compound	case	method	remark	transition level above valence band of amorphous Si3N4 (+3/+1) [eV]
N vacancy near the interface of SiO2 on Si3N4 (model 2)	2.2 Å into the amorphous Si3N4 from interface 2, at a site bonded to 3 Si	TASK	one site in one model; the glass itself may hold the carrier; not converged with the cell's size; the same calculation in HSE06 missed its lab check	0.91